First-principles data

| Compound | Case | Method | Remark | H − H(separated reactants) at 298 K [kJ mol⁻¹] |
|---|---|---|---|---|
| prereaction complex for gas-phase formation of PtH(SH)Cl2(CO) from PtCl2(CO) and H2S by oxidative addition (OA) | multiplicity = 1 | PBE0-D3(BJ)//ωB97X-D3(BJ) | not checked against measurements | -144.4 |
| the reactant complex of the gas-phase silylation Cu(iPr-amd) + Si2Cl6 → Cu(SiCl3) + SiCl3N(C(CH3)(NCH(CH3)2))(CH(CH3)2) | singlet; iPr-amd: N,N'-diisopropylacetamidinate | ωB97M-V//ωB97X-D3(BJ) | not checked against measurements | -137.7 |
| an intermediate of the gas-phase ligand exchange Ir(cod)Cp + AlCl3 → Ir(cod)Cl + AlCpCl2 | singlet, with both the old and the new bonds; cod: 1,5-cyclooctadiene | PBE0-D3(BJ)//ωB97X-D3(BJ) | not checked against measurements | -33.2 |
| the reactant complex of the gas-phase abstraction Ru(cymene)(chd) + CH3 → Ru(cyclo[CH2CHCHCHCHCH])(cymene) + CH4 | doublet; chd: 1,3-cyclohexadiene, cymene: p-cymene | ωB97M-V//ωB97X-D3(BJ) | not checked against measurements | -5.5 |
| reactant complex of the gas-phase oxidative addition Rh(C2H4)2(acac) + PH3 → RhH(C2H4)2(acac)(PH2) | singlet; acac: acetylacetonate | PW6B95-D3(BJ)//ωB97X-D3(BJ) | not checked against measurements | -32.8 |
| the reactant complex of the gas-phase abstraction Ti(N(CH3)2)2Cl2 + H → Ti(N(CH3)2)2Cl + HCl | doublet | PBE0-D3(BJ)//ωB97X-D3(BJ) | not checked against measurements | -25.6 |
| intermediate of the gas-phase ligand exchange Ir(Me-amd)(CO)2 + SiH3N(CH3)2 → Ir(N(CH3)2)(CO)2 + SiH3N(C(CH3)(NCH3))(CH3) | singlet, with both the old and the new bonds; Me-amd: N,N'-dimethylacetamidinate | ωB97M-V//ωB97X-D3(BJ) | not checked against measurements | -12.7 |
| reactant-side complex (gas-phase protolysis, Ta(CH3O)(CH3)3Cl + CH3OH → Ta(CH3O)2(CH3)3 + HCl) | multiplicity = 1 | PBE0-D3(BJ)//ωB97X-D3(BJ) | not checked against measurements | -21.9 |
| reactant complex of the protolysis reaction RuOF4 + (CH3)2NNH2 → RuO(CH3N(CH3)NH)F3 + HF in the gas phase | multiplicity = 1 | PW6B95-D3(BJ)//ωB97X-D3(BJ) | not checked against measurements | -123.9 |
| the product complex of the gas-phase protolysis Ir(Me-amd)(CO)2 + HCOOH → Ir(HCOO)(CO)2 + HMe-amd | singlet; HMe-amd: N,N'-dimethylacetamidine, Me-amd: N,N'-dimethylacetamidinate | PBE0-D3(BJ)//ωB97X-D3(BJ) | not checked against measurements | -87.1 |
| intermediate of the gas-phase ligand exchange Rh(acac)(cod) + AlH(CH3)2 → RhH(cod) + Al(acac)(CH3)2 | singlet, with both the old and the new bonds; acac: acetylacetonate, cod: 1,5-cyclooctadiene | PW6B95-D3(BJ)//ωB97X-D3(BJ) | not checked against measurements | -146.7 |
| product adduct in the gas-phase ligand-exchange reaction of WH3Cl3 with BH3 to give WH4Cl2 and BH2Cl | multiplicity = 1 | r2SCAN-D4//ωB97X-D3(BJ) | not checked against measurements | -110.7 |